First-principles data

| formula | system | functional | remark | isotropic ¹⁴N hyperfine coupling a [MHz] | axial ¹⁴N hyperfine coupling b (A∥ = a + 2b) [MHz] | quadrupole coupling eQVzz/h of ¹⁴N [MHz] | net spin on the atom (in its Voronoi cell) [electrons] |
|---|---|---|---|---|---|---|---|
| wurtzite aluminum nitride | interstitial hydrogen next to aluminum-site titanium ($\mathrm{H_{i}}$–$\mathrm{Ti_{Al}}$), charge +1, spin 1/2, about Cs symmetry, nucleus: N with 1 H at 1.03 Å, 3 Al at 1.96 to 1.98 Å and 1 Ti at 2.14 Å, 2.14 Å from the atom with the most spin | DD-PBE0 on HSE06 geometries | this charge is never the stable one | -2.81 | 1.01 | 2.29 | 0.030 |